First-principles data

| crystal | space group | functional | result |
|---|---|---|---|
| BaSr2Al2Sn2 | Immm | r2SCAN meta-GGA | Im ε_inter at ħω = 0.5 eV 4.6; Im ε_inter at ħω = 0.75 eV 6.0; Im ε_inter at ħω = 1 eV 6.6; Im ε_inter at ħω = 1.25 eV 10; Im ε_inter at ħω = 1.5 eV 11; Im ε_inter at ħω = 2 eV 16 |
| Zr5Nb | Cmmm | r2SCAN meta-GGA | Im ε_inter at ħω = 0.5 eV 100; Im ε_inter at ħω = 0.75 eV 64; Im ε_inter at ħω = 1 eV 43; Im ε_inter at ħω = 1.25 eV 29; Im ε_inter at ħω = 1.5 eV 21; Im ε_inter at ħω = 2 eV 16 |
| Ni2BiS | Pmma | r2SCAN+rVV10 | Im ε_inter at ħω = 3 eV 10; Im ε_inter at ħω = 5 eV 7.7 |
| Ca7Rh2Au2 | Imm2 | r2SCAN meta-GGA | Im ε_inter at ħω = 0.5 eV 64; Im ε_inter at ħω = 0.75 eV 41; Im ε_inter at ħω = 1 eV 31; Im ε_inter at ħω = 1.25 eV 24; Im ε_inter at ħω = 1.5 eV 22; Im ε_inter at ħω = 2 eV 14 |